Simulation summary

| Formula | Method | Remark | Minimum energy thermochemically required for the reaction at 0 K [eV] |
|---|---|---|---|
| gas-phase ion-pair dissociation e⁻ + SiClBr2 → SiBr2⁺ + Cl⁻ + e⁻ | CCSD(T)//ωB97X-D3(BJ) | not checked against measurements | 8.54 |
| the gas-phase dissociative electron attachment e⁻ + Mo(CO)5(PF3) → Mo(CO)5 + PF3⁻ | B2GP-PLYP-D3(BJ)//ωB97X-D3(BJ) | not checked against measurements | 2.12 |
| the gas-phase dissociative ionization e⁻ + Nb(NMe2)3 → Nb(NMe2)2⁺ + NMe2 + 2 e⁻ | r2SCAN-D4//ωB97X-D3(BJ) | not checked against measurements | 8.71 |
| e + AlCl(SH) → SH + AlCl+ + 2e (dissociative ionization, gas phase) | B2GP-PLYP-D3(BJ)//ωB97X-D3(BJ) | not checked against measurements | 11.15 |